{"formula": "TiAl3", "sg": "I4/mmm, #139", "case": "dilute As impurity", "xc": "r2SCAN", "remark": "it replaces Al; with a chemical potential of -0.34 eV for the replaced atom", "solution enthalpy referenced to the pure solute element [eV]": -0.28}